First-principles data

When Ba4CaCu2O6(CO3) [Amm2] (element: O, site: O6) is calculated with the Bethe-Salpeter equation for an X-ray absorption spectrum (on r2SCAN's bands), the O K-edge XANES first-peak cross section (BSE) is 1.65 Mb.

When Dy<sub>3</sub>BiO<sub>4</sub>Cl<sub>4</sub> [Amm2] is calculated with the Bethe-Salpeter equation for an X-ray absorption spectrum (on r2SCAN's bands) (remark: at one of O's 3 sites), the O K-edge XANES first-peak cross section (BSE) is 1.24 Mb.

When RbLiMoO<sub>4</sub> [Cc] is calculated with the Bethe-Salpeter equation for an X-ray absorption spectrum (on r2SCAN's bands) (remark: at one of O's 4 sites), the O K-edge XANES first-peak cross section (BSE) is 2.91 Mb.

We ran the Bethe-Salpeter equation for an X-ray absorption spectrum (on r2SCAN's bands) on KCdZn<sub>2</sub>(BO<sub>3</sub>)<sub>2</sub>F [P-31c] and found that its O K-edge XANES first-peak cross section (BSE) is 2.15 Mb.

We ran the Bethe-Salpeter equation for an X-ray absorption spectrum (on r2SCAN's bands) on RbSm(CO<sub>3</sub>)<sub>2</sub> [C2/c] and found that its O K-edge XANES first-peak cross section (BSE) is 1.48 Mb.

When PdP2O6 [Pmna] is calculated with the Bethe-Salpeter equation for an X-ray absorption spectrum (on r2SCAN's bands) (remark: at one of O's 2 sites), the O K-edge XANES first-peak cross section (BSE) is 1.01 Mb.

We ran the Bethe-Salpeter equation for an X-ray absorption spectrum (on r2SCAN's bands) on huntite-type YGa<sub>3</sub>(BO<sub>3</sub>)<sub>4</sub> [R32] (element: O, site: O2) (remark: at one of O's 3 sites) and found that its O K-edge XANES first-peak cross section (BSE) is 1.95 Mb.

When C-type Ho<sub>2</sub>O<sub>3</sub> is calculated with the Bethe-Salpeter equation for an X-ray absorption spectrum (on r2SCAN's bands), the O K-edge XANES first-peak cross section (BSE) is 1.78 Mb.

When ZnHPO<sub>4</sub>·H<sub>2</sub>O [P1] is calculated with the Bethe-Salpeter equation for an X-ray absorption spectrum (on r2SCAN's bands) (remark: at one of O's 5 sites), the O K-edge XANES first-peak cross section (BSE) is 2.82 Mb.

When PbZrO<sub>4</sub> [P2/c] is calculated with the Bethe-Salpeter equation for an X-ray absorption spectrum (on r2SCAN's bands) (remark: at one of O's 2 sites), the O K-edge XANES first-peak cross section (BSE) is 1.26 Mb.

We ran the Bethe-Salpeter equation for an X-ray absorption spectrum (on r2SCAN's bands) on Bi<sub>6</sub>TeO<sub>12</sub> [R-3] (element: O, site: O2) (remark: at one of O's 2 sites) and found that its O K-edge XANES first-peak cross section (BSE) is 2.49 Mb.

When Pr<sub>2</sub>TiO<sub>5</sub> [Pnma] is calculated with the Bethe-Salpeter equation for an X-ray absorption spectrum (on r2SCAN's bands) (remark: at one of O's 5 sites), the O K-edge XANES first-peak cross section (BSE) is 2.02 Mb.

When PtIn<sub>6</sub>Ge<sub>2</sub>O<sub>9</sub> [Fm-3m] is calculated with the Bethe-Salpeter equation for an X-ray absorption spectrum (on r2SCAN's bands) (remark: at one of O's 2 sites), the O K-edge XANES first-peak cross section (BSE) is 2.25 Mb.

We ran the Bethe-Salpeter equation for an X-ray absorption spectrum (on r2SCAN's bands) on Y<sub>4</sub>Ga<sub>2</sub>O<sub>9</sub> [P2<sub>1</sub>/c] (remark: at one of O's 9 sites) and found that its O K-edge XANES first-peak cross section (BSE) is 1.13 Mb.

We ran the Bethe-Salpeter equation for an X-ray absorption spectrum (on r2SCAN's bands) on LiGaW<sub>2</sub>O<sub>8</sub> [P2/c] and found that its O K-edge XANES first-peak cross section (BSE) is 3.81 Mb.

When perovskite HoScO<sub>3</sub> is calculated with the Bethe-Salpeter equation for an X-ray absorption spectrum (on r2SCAN's bands) (remark: at one of O's 2 sites), the O K-edge XANES first-peak cross section (BSE) is 1.86 Mb.